Simulation summary

Na3LiI4 [Pm-3m] by PBEsol (remark: doubtful: the cell and its end members may not have kept one structure) → ΔE_mix vs. Fm-3m NaI and Fm-3m LiI 17.77 meV/atom